## vapor-phase oxidative addition (OA) step RhCl(CO) + CH$_{3}$OH → RhH(CH$_{3}$O)Cl(CO)
PBE0-D3(BJ)//ωB97X-D3(BJ) results
remark: the same calculation in ωB97M-V missed its lab check on activation energies
Δ‡H at 298 K (triplet PES, referenced to separated reactants): 129.3 kJ/mol

## wet-etch step in which aqueous H$_{2}$F$_{3}$⁻ breaks the Ge-Si bond of the SiGe cluster model Ge(SiH$_{3}$)(OH)$_{2}$-SiH$_{3}$, associative alternative to the lowest reaction path identified, at 1 M etchant with 3 more explicit waters
r2SCAN-D4/SMD//B3LYP-D4 results
remark: this method missed its lab check; ωB97M-V's barriers for Ge and SiGe are far above those from measured etch rates
maximum Gibbs energy rise from the reactants or any minimum to a later transition state at 25 °C: 138.2 kJ/mol

## Ag in place of one Si atom 1.4 Å below the Si-terminated MnP-type RhSi(011) surface, axes b < a < c, Ag relaxes off the site
rev-vdW-DF2 results
remark: this method missed its lab check on pure metals
substitution energy E$_{sub}$ (Ag on the Si site, elemental solid reference states): 2.75 eV
segregation energy relative to the equivalent site 4.2 Å below the surface (negative if this site is favored): -0.67 eV

## low quartz (SiO$_{2}$), C-on-Si substitution adjacent to a F-on-O substitution, charge 0, spin 1/2, about C1 symmetry, nucleus: F with 1 Si at 1.58 Å, part of the defect, 2.85 Å from the atom with the most spin
r2SCAN on HSE06 geometries results
Voronoi spin population of the atom: 0.003 electrons